According to PBEsol on rescaled r2SCAN geometries, one B atom captured by the C monovacancy in TiC (Fm-3m, No. 225) (B uptake from B2H6 with H2 evolution, at a site bordered by 6 Ti, counting the cost of creating the vacancy by moving one C to its elemental phase) (remark: not checked against measurements) has an energy of solution ΔE_sol (ZPE not included) of 1.20 eV and a ΔE_sol (with r2SCAN ZPE correction) of 0.88 eV.

According to DFT-LDA, Zn/Ti co-doped rocksalt Al0.67Sc0.33N with 4.17% Zn and 4.17% Ti on the cation sites (σ = 0, single SQS configuration, Al28Sc16Ti2Zn2N48) (remark: not checked against measurements) has an a lattice parameter of 4.193 angstrom.

At the r2SCAN meta-GGA level, a substitutional nitrogen impurity (N_O) in an amorphous oxide of Ga and Zn in the atomic ratio 5:1 (charge +1, as N bonded to an O, with O bonded to Ga at 1.87 Å, and N bonded to Ga at 1.90 Å, Ga at 1.95 Å, Ga at 2.02 Å) (remark: a learned potential made the glass) shows an O–N bond length of 1.461 angstrom, a maximum harmonic wavenumber ν̃_max of the defect atoms, host held fixed of 898 1/cm, a QTAIM charge of that O atom of -0.80 e and a QTAIM charge of that N atom of -0.91 e.

At the PBEsol on HSE06 geometries level, a P_N center in beta-Si3N4 (charge -1, spin 1/2, on the N site with 3 Si at a mean 1.74 Å, about C1 symmetry, nucleus: Si with 3 N at 1.75 to 1.76 Å, 1 P at 2.18 Å and 1 Si at 2.45 Å, with the most spin) (remark: this charge is never the stable one; the isotropic part lacks core polarization) shows a ²⁹Si isotropic hyperfine coupling constant of -251 MHz and a b(²⁹Si) (A∥ = a + 2b) of -31.3 MHz.

At the r2SCAN+rVV10 level, the reaction [C4H9S]* + MoCl5 → Cl* + [C4H9S]MoCl4 at a full inhibitor layer of butanethiol (bound by BuSH → C4H9S* + ½ H2; 5.6 per nm²), less one molecule per cell, on TiN (100), bare (A = 1.78 nm² per cell) (remark: not checked against measurements; from a constrained structure, not a true saddle; the reference layer relaxed to a lower form; the top may be a constrained point on the way into the layer) shows an apparent activation energy relative to the separated reactants of -0.60 eV.

According to RPBE//r2SCAN+rVV10, the reaction Rh(HCOO)2* → Rh(HCOO)2(g) at the added Rh atom (originally bonded to 3 Rh) on Rh(111) with an adatom (1.55 nm² cell) (remark: not checked against measurements; its electronic state is in doubt; r2SCAN+rVV10's magnetism here may be an artefact) has a desorption energy (E_des) of the etch product of 2.17 eV.

At the r2SCAN+rVV10 level, the band of the bend of OH bonded to two Hf (the 2nd highest in wavenumber of 5 such; one mode per cell) at the reacting site after the step O-H* + HfCl4 → O-HfCl3* + HCl on hydroxylated (001) surface of monoclinic HfO2 with 7.6 bridging OH groups per nm² (in-plane cell area of 1.1 nm²) (remark: not checked against measurements; the product may have lower forms) shows an out-of-plane IR intensity per cell of 0.9 km/mol.

According to a collision-limit estimate on ωB97M-V//PBE0-D3(BJ) with Lindemann falloff, the gas-phase reaction CH3OH → CH2OH + H (remark: not checked against measurements) has a lg(k_upper / s⁻¹) at 300 °C, 100 Pa of N2 of -21.4.

According to PBEsol ΔSCF on r2SCAN+rVV10 geometries, a surface Ni atom (bonded to 4 Si, and to C and In of the adsorbate; 0.4 Å above the adsorbate-free surface's top heavy atom) beside intact adsorbed InMe3 on bare NiSi(010), in the setting Pnma, whose b is the shortest axis (coverage 0.89 per nm²) (remark: its lab check passed, but had no case like this; the thin slab distorts; the surface is metastable, as it has a lower form; partly dissociated, with a bond stretched by over 18%; its calibration, in a metal, may not carry over; at best metastable, as a reacted form is lower) has a Ni 2p3/2 binding energy (referenced to the Fermi level, calibrated to one measured line) of 853.14 eV.

According to HSE06 ΔSCF on r2SCAN+rVV10 geometries, an Al atom (bonded to O and 2 C, and to O of the surface) of intact adsorbed AlMe2(OiPr) on a-Al2O3 functionalized with OH at 7.2 groups/nm² (adsorption density 0.90 nm⁻²) (remark: its lab check passed, but had no case like this; one small patch, and a learned potential made the glass; the surface is metastable, as it has a lower form; its calibration, in a metal, may not carry over; a bond of the surface opens) has a binding energy Eb of the aluminum 2p3/2 level with respect to the vacuum level of the surface without adsorbates (calibrated to one measured line) of 78.58 eV.

According to r2SCAN+rVV10, one H2O molecule in Zr2Al2O7 (amorphous) (lowest-energy site in one cell, centered 1.93 Å from the nearest atom of the pristine glass, shortest contact H–O 1.76 Å) (remark: not checked against measurements; a learned potential made the glass; for the intact gas, which may also react with the glass) has an E_sol (vs. free gas, < 0 if bound) of -0.02 eV and a ZPE correction to the solution energy of 0.13 eV.

At the HSE06 hybrid DFT level, the wurtzite polymorph of Zn0.67Mg0.33O with Se substituting for 8.33 of every 100 anions (zero stress, one Zn32Mg16O44Se4 special quasirandom structure (SQS), single-domain) (remark: not checked against measurements) shows an elastic constant C11 of 190 GPa, an elastic constant C12 of 102 GPa, an elastic constant C13 of 90 GPa, an elastic constant C33 of 189 GPa and an elastic constant C44 of 44 GPa.